ordered Sn2.5Si0.5C2 (space group Cm, monoclinic); DFT (r2SCAN); unit-cell parameter a 10.43 Å; lattice parameter b 3.540 Å; lattice constant c 9.899 Å; crystal density 6.415 g/cm3; average nearest-neighbor distance 2.045 Å; β (conventional cell) 108.4 °